formula, symmetry, system, theory, remark, result
hexagonal vanadium silicide (VSi2), #180, 0.2 at.% excess Si, RPBE + dilute-defect thermodynamics, the same calculation in r2SCAN missed its lab check on diffusion in compounds, "in-plane (⟂ c) effective diffusion activation energy at 300 °C, Si vacancy mechanism, including formation and migration terms 3.42 eV; Q_eff (E_f + Em) for diffusion via Si interstitials, ⊥ c, 300 °C 4.12 eV"
orthorhombic titanium silicide (TiSi2), #63, 0.2 at.% excess Si, RPBE + dilute-defect thermodynamics, the same calculation in r2SCAN missed its lab check on diffusion in compounds, "sum of effective vacancy formation and migration energies for Si vacancy diffusion along b at 300 °C 2.83 eV; effective Arrhenius activation energy at 300 °C for interstitial diffusion of Si along [010], defect formation included 4.96 eV"